DFT results

r²SCAN with HSE06 band edges run on Be₂Sn₂As₃P in C2, hydrogen in an interstitial position, in the growth that favours it most finished: formation energy with Fermi level in mid gap = 1.84 eV
r²SCAN with HSE06 band edges run on Nb₃Sb₂Te₅ in I4̄3m, tellurium vacancy, site 8c at 0.34 0.34 0.34, in the growth that favours it most finished: formation energy with Fermi level in mid gap = 2.42 eV
r²SCAN with HSE06 band edges run on Sr₆Y₂Al₄O₁₅ in C2, lithium substitutional on strontium, site 2a at 0 0 0, in the growth that favours it most (remark: further charges may be stable) finished: formation energy with Fermi level in mid gap = 0.28 eV
r²SCAN with HSE06 band edges run on BeSeO3·H2O in P212121, Cu on Be's site, in the growth that favours it most finished: formation energy with Fermi level in mid gap = 0.88 eV
r²SCAN with HSE06 band edges run on CuAu-ordered CuInS₂, indium-on-sulfur antisite defect, in the growth that favours it most finished: formation energy with Fermi level in mid gap = 1.71 eV
r²SCAN+rVV10 with HSE06 band edges run on 4H-SnS2 in P63mc, Sn vacancy, in the growth that favours it most finished: formation energy with Fermi level in mid gap = 2.40 eV
r²SCAN with HSE06 band edges run on Ti₃W(PO₄)₆ in R3, oxygen vacancy, site 9b at 0.02 0.82 0.05, in the growth that favours it most (remark: further charges may be stable) finished: formation energy with Fermi level in mid gap = 0.60 eV
r²SCAN+rVV10 with HSE06 band edges run on Au(SeO₃)Cl in P1̄, chlorine vacancy, site 2i at 0.27 0.2 0.43, in equilibrium with the phases into which the crystal would decompose (remark: further charges may be stable) finished: formation energy with Fermi level in mid gap = 1.33 eV
r²SCAN with HSE06 band edges run on Cu₂ZnSnSe₄ in I4̄2m, copper vacancy, in the growth that favours it most finished: formation energy with Fermi level in mid gap = 0.42 eV
r²SCAN with HSE06 band edges run on NaBS₂ in R3̄c, sulfur vacancy, site 18e at 0.24 0 0.25, in the growth that favours it most (remark: further charges may be stable) finished: formation energy with Fermi level in mid gap = 2.92 eV
r²SCAN+rVV10 with HSE06 band edges run on Ag₂Al₂Te₃Se in C2, fluorine substitutional on selenium, in the growth that favours it most finished: formation energy with Fermi level in mid gap = 2.16 eV
r²SCAN with HSE06 band edges run on MgHgS₂ in P3m1, iron substitutional on magnesium, in the growth that favours it most finished: formation energy with Fermi level in mid gap = 0.24 eV
r²SCAN+rVV10 with HSE06 band edges run on ZnSiSb2 in I-42d, Li on Zn's site, in the growth that favours it most finished: formation energy with Fermi level in mid gap = 0.51 eV
r²SCAN with HSE06 band edges run on AgCd₂AlO₄ in I4̄2m, cadmium vacancy, in equilibrium with the phases into which the crystal would decompose (remark: further charges may be stable) finished: formation energy with Fermi level in mid gap = 3.29 eV
r²SCAN with HSE06 band edges run on ZrO2 in Pca21, interstitial Mg, in the growth that favours it most (remark: further charges may be stable) finished: formation energy with Fermi level in mid gap = 0.66 eV
r²SCAN with HSE06 band edges run on CdBe2Se3 in Fdd2, interstitial Se, in the growth that favours it most finished: formation energy with Fermi level in mid gap = 2.30 eV